Calculated properties

crystal, symmetry, system, functional, remark, work function [eV]
BaAuSn3(100), I4mm, film 7.5 angstroms in thickness, r²SCAN+SOC, -, 3.77
Ta2NbMo5(100), I4/mmm, film 11.2 angstroms in thickness, SG4, -, 4.48
CaIn2Bi2(10-10), P63/mmc, film 8.0 angstroms in thickness, r²SCAN+D3(BJ), doubtful, 3.92
TiVO4(110), Pmc21, film 10.4 angstroms in thickness, DFT (PBEsol), -, 5.12
IrRh2CoAl4(11-20), R-3m, film 6.2 angstroms in thickness, r2SCAN meta-GGA, -, 4.94
Ir2Rh(0001), P-3m1, film 19.8 angstroms in thickness, HSE06 hybrid DFT, -, 5.55
Cr2C(11-20), R-3m, film 5.5 angstroms in thickness, DFT (PBEsol), -, 4.15
Ag4CuS2(0001), R-3m, film 14.2 angstroms in thickness, BEEF-vdW, -, 4.81
CrAs2, C2/m, "(100) surface, 7.6 Å film", r2SCAN meta-GGA, -, 4.73
ZrNbCGe(11-20), P-3m1, film 4.9 angstroms in thickness, DFT (PBEsol), -, 3.48
Rh5Zn4Si, P4/mmm, "(101) surface, 5.8 Å film", r2SCAN meta-GGA, -, 4.34
TaRh2Al(110), P4/mmm, film 8.1 angstroms in thickness, BEEF-vdW, -, 4.77